{"formula": "InAl4BN6", "sg": "Cm", "xc": "DFT-PBEsol", "volumetric mass density [g/cm³]": 4.223, "avg. NN distance r_NN [angstrom]": 1.805, "lattice constant a [angstrom]": 11.46, "lattice parameter b [angstrom]": 3.091, "unit-cell parameter c [angstrom]": 7.297, "∠(a, c) of the conventional cell [degrees]": 104.9}
{"formula": "Hg2SSeTe2Zn2", "sg": "Pm, monoclinic", "xc": "DFT-PBE", "volumetric mass density [g/cm³]": 6.426, "avg. NN distance r_NN [angstrom]": 2.597, "lattice constant a [angstrom]": 7.475, "lattice parameter b [angstrom]": 4.323, "unit-cell parameter c [angstrom]": 14.58, "∠(a, c) of the conventional cell [degrees]": 99.92}
{"formula": "CsRbTeBr6", "sg": "F-43m", "xc": "DFT-PBE", "volumetric mass density [g/cm³]": 3.891, "avg. NN distance r_NN [angstrom]": 3.011, "lattice constant a [angstrom]": 11.21, "mean Rb–neighbor distance (12 nearest neighbors) [angstrom]": 3.964, "mean Cs–neighbor distance (12 nearest neighbors) [angstrom]": 3.964}
{"formula": "Cu3TaTe3Se", "sg": "R3m", "xc": "DFT-PBEsol", "volumetric mass density [g/cm³]": 7.080, "avg. NN distance r_NN [angstrom]": 2.490, "lattice constant a [angstrom]": 8.149, "unit-cell parameter c [angstrom]": 10.20, "mean Te–neighbor distance (4 nearest neighbors) [angstrom]": 2.596, "mean Se–neighbor distance (4 nearest neighbors) [angstrom]": 2.439}
{"formula": "Ge2Si", "sg": "C2221, orthorhombic", "xc": "DFT-r2SCAN", "volumetric mass density [g/cm³]": 4.805, "avg. NN distance r_NN [angstrom]": 2.429, "lattice constant a [angstrom]": 8.272, "lattice parameter b [angstrom]": 8.296, "unit-cell parameter c [angstrom]": 6.983, "mean Ge–neighbor distance (4 nearest neighbors) [angstrom]": 2.459}
{"formula": "ordered Sn0.375Si0.125Ge0.5", "sg": "P-43m, cubic", "xc": "DFT-PBEsol", "volumetric mass density [g/cm³]": 5.275, "avg. NN distance r_NN [angstrom]": 2.518, "lattice constant a [angstrom]": 5.967, "mean Si–neighbor distance (4 nearest neighbors) [angstrom]": 2.450, "mean Sn–neighbor distance (4 nearest neighbors) [angstrom]": 2.631}
{"formula": "Hg2ZnS3", "sg": "Imm2", "xc": "DFT-PBE", "volumetric mass density [g/cm³]": 6.384, "avg. NN distance r_NN [angstrom]": 2.438, "lattice constant a [angstrom]": 4.081, "lattice parameter b [angstrom]": 12.29, "unit-cell parameter c [angstrom]": 5.836, "mean S–neighbor distance (4 nearest neighbors) [angstrom]": 2.516}
{"formula": "SSeTe4Zn6", "sg": "P-4m2, tetragonal", "xc": "DFT-PBEsol", "volumetric mass density [g/cm³]": 5.524, "avg. NN distance r_NN [angstrom]": 2.521, "lattice constant a [angstrom]": 4.169, "unit-cell parameter c [angstrom]": 17.53, "mean S–neighbor distance (4 nearest neighbors) [angstrom]": 2.401, "mean Te–neighbor distance (4 nearest neighbors) [angstrom]": 2.602}